Q: What does HSE06 give for MgHfZnGa in Pmmm?
A: The formation energy from the elements is -0.29 eV/atom.

Task: estimate the optPBE-vdW result for Cd<sub>8</sub>S<sub>2</sub>Te<sub>3</sub>Se<sub>3</sub> in P1.
Answer: formation energy from the elements -0.56 eV/atom